Simulation summary

At the r²SCAN+rVV10 level, the reaction SiH2Cl2(g) → SiH2Cl* + Cl* (dissociative adsorption) at two neighbouring top atoms (bare Si and bare Si) on Si(111) surface with its remaining dangling bonds terminated by H (in-plane supercell area 1.15 nm²) (remark: not checked against measurements) shows an E_ads before reaction (negative = bound) of -0.32 eV and an energy of reaction, from isolated reactants to product of -2.52 eV.